DFT results

In2AgAuNi (P3m1, #156), neutral B at an interstitial site, calculated in a cell of 30 atoms / DFT (PBEsol) / largest displacement of a host atom 2.206 Å